According to PET-OMat-S (machine-learned potential), HfZrTiPd2Ni2As4 [Pm] has a shear modulus (Hill average) of 56.01 GPa, a Young's modulus (Hill average) of 146.6 GPa, a highest zone-centre vibration of the computed cell of 275.1 cm⁻¹, an energy of mixing from Zr2TiPd2Ni2As4 and Hf2TiPd2Ni2As4 in the Pm structure of 0.020 meV/atom, a Poisson's ratio (Hill average) of 0.309 and a longitudinal speed of sound in a polycrystal of 4.878 km/s. At the EAM (force field) level, hexagonal Ni$_{6}$CoPt intermetallic [P$\bar{6}$m2, hexagonal] shows a shear modulus (Hill average) of 70.54 GPa, a Young's modulus (Hill average) of 188.1 GPa, a highest zone-centre vibration of the computed cell of 307.1 cm⁻¹, an energy of mixing from Ni3Pt and Ni3Co in the P63/mmc structure of -2.121 meV/atom, a Poisson's ratio (Hill average) of 0.333 and a longitudinal speed of sound in a polycrystal of 4.999 km/s. At the HSE06+D3 level, trigonal SbTeBr [P3m1, trigonal] shows a shear modulus (Hill average) of 11.70 GPa, a Young's modulus (Hill average) of 29.10 GPa, an elastic constant C11 of 56.75 GPa, an elastic constant C12 of 14.72 GPa, an elastic constant C13 of 8.36 GPa and an elastic constant C33 of 19.20 GPa. According to MACE-MPA-0 (machine-learned potential), tetragonal Fe$_{2}$CoPt$_{3}$ intermetallic [P4/mmm, tetragonal] has a shear modulus (Hill average) of 95.96 GPa, a Young's modulus (Hill average) of 251.0 GPa, an elastic constant C11 of 395.1 GPa, an elastic constant C12 of 109.1 GPa, an elastic constant C13 of 170.1 GPa and an elastic constant C33 of 277.6 GPa. At the PET-OMAD-S (machine-learned potential) level, monoclinic PdPt$_{7}$Zn$_{3}$ intermetallic [Cm, monoclinic] shows a shear modulus (Hill average) of 55.13 GPa, a Young's modulus (Hill average) of 152.1 GPa, a highest zone-centre vibration of the computed cell of 203.8 cm⁻¹, an energy of mixing from Pd8Zn3 and Pt8Zn3 in the C2/m structure of -5.135 meV/atom, a Poisson's ratio (Hill average) of 0.379 and a longitudinal speed of sound in a polycrystal of 4.037 km/s. According to PET-OMAD-S (machine-learned potential), orthorhombic CsRbPdSe$_{2}$ (cesium rubidium palladium selenide) [Imm2, orthorhombic] has a shear modulus (Hill average) of 12.65 GPa, a Young's modulus (Hill average) of 32.97 GPa, a Poisson's ratio (Hill average) of 0.303, a longitudinal speed of sound in a polycrystal of 2.894 km/s, a transverse speed of sound in a polycrystal of 1.539 km/s and an elastic Debye temperature of 164.8 K. At the SevenNet-0 (machine-learned potential) level, trigonal Ir$_{2}$Co$_{3}$Ag intermetallic [P3m1, trigonal] shows a shear modulus (Hill average) of 59.78 GPa, a Young's modulus (Hill average) of 164.3 GPa, an elastic constant C11 of 320.4 GPa, an elastic constant C12 of 197.4 GPa, an elastic constant C13 of 139.4 GPa and an elastic constant C33 of 365.3 GPa. According to SOGGA, orthorhombic LaYbS$_{3}$ (lanthanum ytterbium sulfide) [Cmcm, orthorhombic] has a shear modulus (Hill average) of 39.13 GPa, a Young's modulus (Hill average) of 101.5 GPa, a Poisson's ratio (Hill average) of 0.297, a longitudinal speed of sound in a polycrystal of 4.754 km/s, a transverse speed of sound in a polycrystal of 2.554 km/s and an elastic Debye temperature of 300.3 K. At the PET-OMAD-S (machine-learned potential) level, Ca2CdAsSb [Cmc21] shows a shear modulus (Hill average) of 24.03 GPa, a Young's modulus (Hill average) of 60.40 GPa, a Poisson's ratio (Hill average) of 0.257, a longitudinal speed of sound in a polycrystal of 3.905 km/s, a transverse speed of sound in a polycrystal of 2.234 km/s and an elastic Debye temperature of 246.8 K. According to PET-OMAD-S+D3(BJ) (machine-learned potential), AgAu3Al4S2Te6 [P1] has a shear modulus (Hill average) of 14.81 GPa, a Young's modulus (Hill average) of 39.59 GPa, a highest zone-centre vibration of the computed cell of 436.9 cm⁻¹, a Poisson's ratio (Hill average) of 0.337, a longitudinal speed of sound in a polycrystal of 3.002 km/s and a transverse speed of sound in a polycrystal of 1.488 km/s. According to MACE-MPA-0 (machine-learned potential), monoclinic BaSrPd$_{2}$Te$_{2}$ (barium strontium palladium telluride) [Pc, monoclinic] has a shear modulus (Hill average) of 20.14 GPa, a Young's modulus (Hill average) of 52.89 GPa, a highest zone-centre vibration of the computed cell of 150.8 cm⁻¹, an energy of mixing from BaPdTe and SrPdTe in the I41md structure of 5.830 meV/atom, a Poisson's ratio (Hill average) of 0.313 and a longitudinal speed of sound in a polycrystal of 3.371 km/s. At the SevenNet-l3i5 (machine-learned potential) level, tetragonal SrIr$_{2}$In$_{2}$ intermetallic [I4/mmm, tetragonal] shows a shear modulus (Hill average) of 15.88 GPa, a Young's modulus (Hill average) of 44.91 GPa, an elastic constant C11 of 103.9 GPa, an elastic constant C12 of 65.02 GPa, an elastic constant C13 of 88.18 GPa and an elastic constant C33 of 123.2 GPa. At the PET-OMAD-S (machine-learned potential) level, tetragonal Sn$_{3}$Sb$_{2}$As [I4/mmm, tetragonal] shows a shear modulus (Hill average) of 25.86 GPa, a Young's modulus (Hill average) of 67.54 GPa, an elastic constant C11 of 91.51 GPa, an elastic constant C12 of 56.04 GPa, an elastic constant C13 of 26.01 GPa and an elastic constant C33 of 122.5 GPa. According to PET-MAD-S 1.6 (machine-learned potential), triclinic PbSnCd$_{2}$P$_{3}$Sb [P1, triclinic] has a shear modulus (Hill average) of 22.31 GPa, a Young's modulus (Hill average) of 58.65 GPa, a highest zone-centre vibration of the computed cell of 312.4 cm⁻¹, an energy of mixing from Cd2Sn2P3Sb and Cd2Pb2P3Sb in the C2 structure of 1.408 meV/atom, a Poisson's ratio (Hill average) of 0.314 and a longitudinal speed of sound in a polycrystal of 3.832 km/s. According to PET-OMat-S (machine-learned potential), tetragonal MnCo$_{8}$ intermetallic [I4/mmm, tetragonal] has a shear modulus (Hill average) of 77.31 GPa, a Young's modulus (Hill average) of 198.9 GPa, an elastic constant C11 of 279.3 GPa, an elastic constant C12 of 65.70 GPa, an elastic constant C13 of 124.6 GPa and an elastic constant C33 of 208.1 GPa. According to rigid-ion Morse (force field), trigonal SrZnO$_{2}$ (strontium zinc oxide) [P3$_{1}$21, trigonal] has a shear modulus (Hill average) of 25.77 GPa, a Young's modulus (Hill average) of 70.34 GPa, an elastic constant C11 of 131.8 GPa, an elastic constant C12 of 82.44 GPa, an elastic constant C13 of 64.49 GPa and an elastic constant C33 of 104.6 GPa. According to PET-OMAD-S (machine-learned potential), Cu4Pt4Au [Imm2] has a shear modulus (Hill average) of 52.78 GPa, a Young's modulus (Hill average) of 145.4 GPa, a highest zone-centre vibration of the computed cell of 216.2 cm⁻¹, an energy of mixing from Pt8Au and Cu8Au in the Immm structure of -95.10 meV/atom, a Poisson's ratio (Hill average) of 0.378 and a longitudinal speed of sound in a polycrystal of 4.027 km/s. At the PET-MAD-S 1.6+D3(BJ) (machine-learned potential) level, monoclinic MgMoO$_{4}$ (magnesium molybdenum oxide) [C2/c, monoclinic] shows a shear modulus (Hill average) of 43.62 GPa, a Young's modulus (Hill average) of 104.3 GPa and a Poisson's ratio (Hill average) of 0.196. According to PET-OMAD-S (machine-learned potential), monoclinic Sn$_{6}$Se$_{3}$S$_{2}$ [C2/m, monoclinic] has a shear modulus (Hill average) of 13.53 GPa, a Young's modulus (Hill average) of 36.69 GPa, a highest zone-centre vibration of the computed cell of 215.4 cm⁻¹, a Poisson's ratio (Hill average) of 0.356, a longitudinal speed of sound in a polycrystal of 3.151 km/s and a transverse speed of sound in a polycrystal of 1.489 km/s. According to MACE-MPA-0 (machine-learned potential), monoclinic Ru$_{3}$FeY$_{2}$As$_{2}$P$_{2}$ [C2, monoclinic] has a shear modulus (Hill average) of 59.80 GPa, a Young's modulus (Hill average) of 156.4 GPa, a highest zone-centre vibration of the computed cell of 374.8 cm⁻¹, an energy of mixing from YRu2AsP and YFe2AsP in the I4mm structure of 8.160 meV/atom, a Poisson's ratio (Hill average) of 0.307 and a longitudinal speed of sound in a polycrystal of 5.310 km/s. At the PET-OMat-S (machine-learned potential) level, Nb3Ir5 [Amm2] shows a shear modulus (Hill average) of 116.0 GPa, a Young's modulus (Hill average) of 302.7 GPa, a highest zone-centre vibration of the computed cell of 258.7 cm⁻¹, a Poisson's ratio (Hill average) of 0.305, a longitudinal speed of sound in a polycrystal of 5.021 km/s and a transverse speed of sound in a polycrystal of 2.660 km/s. According to PET-OMat-S (machine-learned potential), orthorhombic MnPdCo$_{5}$Ni intermetallic [Amm2, orthorhombic] has a shear modulus (Hill average) of 69.47 GPa, a Young's modulus (Hill average) of 177.8 GPa, a highest zone-centre vibration of the computed cell of 271.1 cm⁻¹, an energy of mixing from MnPdNi6 and MnPdCo6 in the P-6m2 structure of 2.300 meV/atom, a Poisson's ratio (Hill average) of 0.280 and a longitudinal speed of sound in a polycrystal of 4.989 km/s. According to DFT (r2SCAN), orthorhombic AlGa$_{2}$InP$_{2}$As$_{2}$ [Fmm2, orthorhombic] has a shear modulus (Hill average) of 44.85 GPa, a Young's modulus (Hill average) of 112.4 GPa, an energy of mixing from Ga3AlP2As2 and In3AlP2As2 in the Fmm2 structure of 10.48 meV/atom, a Poisson's ratio (Hill average) of 0.253, a Vickers hardness (empirical estimate) of 6.772 GPa and a longitudinal speed of sound in a polycrystal of 5.498 km/s. At the PET-OMat-S (machine-learned potential) level, monoclinic Ta$_{2}$V$_{4}$FeIr intermetallic [Pm, monoclinic] shows a shear modulus (Hill average) of 93.20 GPa, a Young's modulus (Hill average) of 245.2 GPa, a highest zone-centre vibration of the computed cell of 349.0 cm⁻¹, an energy of mixing from V6FeIr and Ta6FeIr in the Pm-3 structure of 41.17 meV/atom, a Poisson's ratio (Hill average) of 0.315 and a longitudinal speed of sound in a polycrystal of 5.436 km/s. At the PET-MAD-S 1.6 (machine-learned potential) level, Ba2N2F [C2/c] shows a shear modulus (Hill average) of 11.87 GPa, a Young's modulus (Hill average) of 31.17 GPa, a Poisson's ratio (Hill average) of 0.312, a longitudinal speed of sound in a polycrystal of 2.949 km/s, a transverse speed of sound in a polycrystal of 1.541 km/s and an elastic Debye temperature of 185.0 K. According to MACE-MPA-0 (machine-learned potential), tetragonal Sr$_{5}$Au$_{4}$Ge (strontium gold germanide) [P4/mmm, tetragonal] has a shear modulus (Hill average) of 16.95 GPa, a Young's modulus (Hill average) of 43.55 GPa, an elastic constant C11 of 54.65 GPa, an elastic constant C12 of 23.27 GPa, an elastic constant C13 of 22.09 GPa and an elastic constant C33 of 58.66 GPa. At the DFT-PBEsol level, tetragonal Cs$_{2}$MgMnF$_{6}$ (cesium magnesium manganese fluoride) [P4/mmm, tetragonal] shows a shear modulus (Hill average) of 35.81 GPa, a Young's modulus (Hill average) of 91.90 GPa, an elastic constant C11 of 122.5 GPa, an elastic constant C12 of 38.51 GPa, an elastic constant C13 of 51.02 GPa and an elastic constant C33 of 109.7 GPa. At the SevenNet-l3i5 (machine-learned potential) level, rhombohedral TiCu$_{3}$Ni$_{2}$ intermetallic [R3m, rhombohedral] shows a shear modulus (Hill average) of 61.15 GPa, a Young's modulus (Hill average) of 165.9 GPa, a highest zone-centre vibration of the computed cell of 420.9 cm⁻¹, an energy of mixing from TiCu5 and TiNi5 in the F-43m structure of 2.083 meV/atom, a Poisson's ratio (Hill average) of 0.357 and a longitudinal speed of sound in a polycrystal of 5.876 km/s. At the PET-OMat-S (machine-learned potential) level, W4C3 [R-3m] shows a shear modulus (Hill average) of 154.1 GPa, a Young's modulus (Hill average) of 398.7 GPa, an elastic constant C11 of 502.8 GPa, an elastic constant C12 of 177.9 GPa, an elastic constant C13 of 251.1 GPa and an elastic constant C33 of 559.1 GPa. At the PET-OMat-S+D3(BJ) (machine-learned potential) level, Rb2Pt4Se3S3 [P1] shows a shear modulus (Hill average) of 16.00 GPa, a Young's modulus (Hill average) of 41.28 GPa, a highest zone-centre vibration of the computed cell of 339.6 cm⁻¹, an energy of mixing from RbPt2Se3 and RbPt2S3 in the R-3m structure of 2.929 meV/atom, a Poisson's ratio (Hill average) of 0.289 and a longitudinal speed of sound in a polycrystal of 2.745 km/s. At the PET-OMAD-S (machine-learned potential) level, tetragonal Ca$_{5}$PdAu$_{4}$ intermetallic [P4/mmm, tetragonal] shows a shear modulus (Hill average) of 23.38 GPa, a Young's modulus (Hill average) of 61.54 GPa, an elastic constant C11 of 79.62 GPa, an elastic constant C12 of 43.99 GPa, an elastic constant C13 of 43.94 GPa and an elastic constant C33 of 78.94 GPa. At the PET-OMat-S (machine-learned potential) level, Cu3AgP4Se4 [Pm] shows a shear modulus (Hill average) of 22.54 GPa, a Young's modulus (Hill average) of 60.45 GPa, a highest zone-centre vibration of the computed cell of 397.8 cm⁻¹, an energy of mixing from CuPSe and AgPSe in the Pnma structure of 9.112 meV/atom, a Poisson's ratio (Hill average) of 0.341 and a longitudinal speed of sound in a polycrystal of 4.347 km/s.